Computed values

| Formula | Theory | Remark | Result |
|---|---|---|---|
| tetragonal BiOCl (001)/tetragonal BiOBr (001) | r²SCAN+rVV10 | - | ideal work of separation (W<sub>sep</sub>) 0.380 J m-2; shortest interfacial contact distance 3.64 Å; potential step due to the interface dipole 0.0913 eV |
| Pm-3m Ba3SnO(100) on Fm-3m TaN(100), fit 2 | r²SCAN+rVV10 | - | ideal work of separation (W<sub>sep</sub>) 1.25 J m-2; shortest interfacial contact distance 2.07 Å; Φ(Ba<sub>3</sub>SnO) − Φ(TaN) -0.474 eV |
| tetragonal LaCuOS (001)/tetragonal GeO<sub>2</sub> (100) | r²SCAN+rVV10 | - | ideal work of separation (W<sub>sep</sub>) 0.567 J m-2; shortest interfacial contact distance 2.04 Å; potential step due to the interface dipole -0.836 eV |
| Fd-3m Ge(100) on C2/m As2Te3(100) | r²SCAN+rVV10 | - | ideal work of separation (W<sub>sep</sub>) 0.778 J m-2; shortest interfacial contact distance 2.34 Å; potential step due to the interface dipole 0.263 eV |
| orthorhombic MgB<sub>7</sub> (011)/tetragonal Ba<sub>2</sub>HfS<sub>4</sub> (110) | r²SCAN+rVV10 | - | ideal work of separation (W<sub>sep</sub>) 1.24 J m-2; shortest interfacial contact distance 1.94 Å; potential step due to the interface dipole 0.218 eV |
| cubic Au (111)/cubic CuAu<sub>3</sub> (111) | r²SCAN+rVV10 | - | ideal work of separation (W<sub>sep</sub>) 2.39 J m-2; shortest interfacial contact distance 2.80 Å; Φ(Au) − Φ(CuAu<sub>3</sub>) 0.200 eV |
| P63/mmc BN(0001) on Pnnm OsP2(010) | r²SCAN+rVV10 | - | ideal work of separation (W<sub>sep</sub>) 0.343 J m-2; shortest interfacial contact distance 3.38 Å; potential step due to the interface dipole -0.325 eV |
| P213 FeSi(110) on P63/mmc BN(0001) | r²SCAN+rVV10 | - | ideal work of separation (W<sub>sep</sub>) 0.366 J m-2; shortest interfacial contact distance 3.18 Å; potential step due to the interface dipole 0.591 eV |
| cubic Au (100)/cubic SnTe (100), fit 4 | r²SCAN+rVV10 | this method failed a lab check: work of separation | ideal work of separation (W<sub>sep</sub>) 1.28 J m-2 |
| TiSi<sub>2</sub> (010) [Cmcm]/hexagonal Ti<sub>2</sub>AlC (0001) | r²SCAN+rVV10 | - | ideal work of separation (W<sub>sep</sub>) 4.68 J m-2; shortest interfacial contact distance 2.52 Å; Φ(TiSi<sub>2</sub>) − Φ(Ti<sub>2</sub>AlC) 0.464 eV |
| P63/mmc MoS2(0001) on I-42m Cu2CdSnTe4(103) | r²SCAN+rVV10 | - | ideal work of separation (W<sub>sep</sub>) 0.236 J m-2; shortest interfacial contact distance 2.28 Å; potential step due to the interface dipole -0.0881 eV |
| cubic LaMg<sub>2</sub> (100)/orthorhombic PdSi (101) | r²SCAN+rVV10 | - | ideal work of separation (W<sub>sep</sub>) 2.63 J m-2; shortest interfacial contact distance 2.59 Å; Φ(LaMg<sub>2</sub>) − Φ(PdSi) -2.03 eV |
| orthorhombic Sr<sub>3</sub>GeO (010)/monoclinic TaON (100) | r²SCAN+rVV10 | - | ideal work of separation (W<sub>sep</sub>) 1.92 J m-2; shortest interfacial contact distance 1.97 Å; potential step due to the interface dipole -2.73 eV |
| orthorhombic Mo<sub>2</sub>C (010)/cubic Cu (111), fit 3 | r²SCAN+rVV10 | - | ideal work of separation (W<sub>sep</sub>) 3.72 J m-2; shortest interfacial contact distance 2.08 Å; Φ(Mo<sub>2</sub>C) − Φ(Cu) -0.490 eV |
| rhombohedral NaErS<sub>2</sub> (0001)/trigonal Ag<sub>2</sub>BaS<sub>2</sub> (10-11), fit 2 | r²SCAN+rVV10 | - | ideal work of separation (W<sub>sep</sub>) 0.532 J m-2; shortest interfacial contact distance 2.56 Å; potential step due to the interface dipole -1.72 eV |
| hexagonal Na<sub>3</sub>P (0001)/cubic BaSnO<sub>3</sub> (100) | r²SCAN+rVV10 | - | ideal work of separation (W<sub>sep</sub>) 1.79 J m-2; shortest interfacial contact distance 2.28 Å; potential step due to the interface dipole -1.90 eV |